Simulation summary

With r²SCAN, we obtain for Pt₃Rh₂Ni₃ (Immm) an electrons per atom (filled shells, Ni 3d) of 8.7, a band centre from the Fermi level (filled shells, Ni 3d) of -2.12 eV, an electrons per atom (filled shells, Rh 4d) of 8.2, a band centre from the Fermi level (filled shells, Rh 4d) of -2.98 eV, an electrons per atom (filled shells, Pt 5d) of 9.0 and a band centre from the Fermi level (filled shells, Pt 5d) of -3.75 eV.
Calculations on Co₂Yb₃H₁₂ (P3̄m1) with r²SCAN yield an electrons per atom (filled shells, Yb 5d) of 1.7, a band centre from the Fermi level (filled shells, Yb 5d) of -5.32 eV, an electrons per atom (filled shells, Yb 4f) of 13.6, a band centre from the Fermi level (filled shells, Yb 4f) of -0.25 eV, an electrons per atom (filled shells, Co 3d) of 7.9 and a band centre from the Fermi level (filled shells, Co 3d) of -3.23 eV.
Calculations on CaBa₂F₈ (Cm) with r²SCAN yield an electrons per atom (filled shells, Ba 5p) of 5.9, a band centre from the valence band top (filled shells, Ba 5p) of -8.54 eV, an electrons per atom (filled shells, F 2p) of 5.6 and a band centre from the valence band top (filled shells, F 2p) of -1.43 eV.
Calculations on Hg₂AsCl₂ (C2/m) with r²SCAN+rVV10 yield an electrons per atom (filled shells, Hg 5d) of 9.9, a band centre from the valence band top (filled shells, Hg 5d) of -5.94 eV, an electrons per atom (filled shells, As 4s) of 1.7, a band centre from the valence band top (filled shells, As 4s) of -10.85 eV, an electrons per atom (filled shells, As 4p) of 3.8 and a band centre from the valence band top (filled shells, As 4p) of -2.87 eV.
With r²SCAN, we obtain for Ti₄Sc₂Si₃N₃ (C2/c) an electrons per atom (filled shells, Sc 3d) of 1.8, a band centre from the Fermi level (filled shells, Sc 3d) of -2.80 eV, an electrons per atom (filled shells, Ti 3d) of 2.8, a band centre from the Fermi level (filled shells, Ti 3d) of -2.91 eV, an electrons per atom (filled shells, Si 3p) of 3.0 and a band centre from the Fermi level (filled shells, Si 3p) of -3.81 eV.
Calculations on Pt₂Ni₃ (P1̄) with r²SCAN yield an electrons per atom (filled shells, Ni 3d) of 8.7, a band centre from the Fermi level (filled shells, Ni 3d) of -2.23 eV, an electrons per atom (filled shells, Pt 5d) of 9.0 and a band centre from the Fermi level (filled shells, Pt 5d) of -3.78 eV.
With r²SCAN, we obtain for Pt3Cu2Ga (Cmmm) an electrons per atom (filled shells, Pt 5d) of 9.1, a band centre from the Fermi level (filled shells, Pt 5d) of -3.36 eV, an electrons per atom (filled shells, Cu 3d) of 9.7, a band centre from the Fermi level (filled shells, Cu 3d) of -2.40 eV, an electrons per atom (filled shells, Ga 4s) of 1.1 and a band centre from the Fermi level (filled shells, Ga 4s) of -7.73 eV.
Calculations on RaSr2As2 (P-3m1) with r²SCAN+rVV10 yield an electrons per atom (filled shells, As 4s) of 1.8, a band centre from the valence band top (filled shells, As 4s) of -8.62 eV, an electrons per atom (filled shells, As 4p) of 5.0 and a band centre from the valence band top (filled shells, As 4p) of -0.59 eV.
With r²SCAN+rVV10, we obtain for CdHg₂Te₃ (Cc) an electrons per atom (filled shells, Hg 5d) of 10, a band centre from the valence band top (filled shells, Hg 5d) of -6.92 eV, an electrons per atom (filled shells, Cd 4d) of 10, a band centre from the valence band top (filled shells, Cd 4d) of -8.59 eV, an electrons per atom (filled shells, Te 5s) of 1.9 and a band centre from the valence band top (filled shells, Te 5s) of -11.19 eV.
With r²SCAN, we obtain for Sc₄C₂Sb (Cmcm) an electrons per atom (filled shells, Sc 3d) of 1.8, an electrons per atom (filled shells, C 2p) of 3.5, a band centre from the Fermi level (filled shells, C 2p) of -2.03 eV, an electrons per atom (filled shells, Sb 5s) of 1.6, a band centre from the Fermi level (filled shells, Sb 5s) of -9.95 eV and an electrons per atom (filled shells, Sb 5p) of 4.0.
Calculations on Pd8In2Bi (P4/mmm) with r²SCAN yield an electrons per atom (filled shells, Bi 6s) of 1.7, a band centre from the Fermi level (filled shells, Bi 6s) of -11.54 eV, an electrons per atom (filled shells, Bi 6p) of 3.1 and a band centre from the Fermi level (filled shells, Bi 6p) of -3.57 eV.
With r²SCAN, we obtain for AgYBaS₃ (Cmcm) an electrons per atom (filled shells, Ag 4d) of 9.8, a band centre from the valence band top (filled shells, Ag 4d) of -3.77 eV, an electrons per atom (filled shells, Ba 5p) of 6.0, a band centre from the valence band top (filled shells, Ba 5p) of -12.56 eV, an electrons per atom (filled shells, Y 4d) of 1.8 and an electrons per atom (filled shells, S 3p) of 5.0.
Calculations on Ga₇Ba₁₂O (R3̄) with r²SCAN yield an electrons per atom (filled shells, Ba 5p) of 5.9, a band centre from the Fermi level (filled shells, Ba 5p) of -14.23 eV, an electrons per atom (filled shells, Ga 4s) of 1.5, a band centre from the Fermi level (filled shells, Ga 4s) of -5.49 eV, an electrons per atom (filled shells, Ga 4p) of 2.9 and a band centre from the Fermi level (filled shells, Ga 4p) of -0.87 eV.
With r²SCAN+rVV10, we obtain for Mg3AsP (P21/m) an electrons per atom (filled shells, As 4s) of 1.8, a band centre from the valence band top (filled shells, As 4s) of -10.43 eV, an electrons per atom (filled shells, As 4p) of 5.0, a band centre from the valence band top (filled shells, As 4p) of -2.29 eV, an electrons per atom (filled shells, P 3p) of 5.0 and a band centre from the valence band top (filled shells, P 3p) of -1.49 eV.
With r²SCAN, we obtain for Rh₆MgSiP₃ (P6̄m2) an electrons per atom (filled shells, Rh 4d) of 8.3, a band centre from the Fermi level (filled shells, Rh 4d) of -3.29 eV, an electrons per atom (filled shells, Si 3p) of 2.7, a band centre from the Fermi level (filled shells, Si 3p) of -4.92 eV, an electrons per atom (filled shells, P 3p) of 3.5 and a band centre from the Fermi level (filled shells, P 3p) of -5.29 eV.
With r²SCAN, we obtain for In₅Cu₃Y₂ (Ibam) an electrons per atom (filled shells, Y 4d) of 2.1, a band centre from the Fermi level (filled shells, Y 4d) of -1.97 eV, an electrons per atom (filled shells, Cu 3d) of 9.7, a band centre from the Fermi level (filled shells, Cu 3d) of -3.29 eV, an electrons per atom (filled shells, In 5s) of 1.1 and a band centre from the Fermi level (filled shells, In 5s) of -5.99 eV.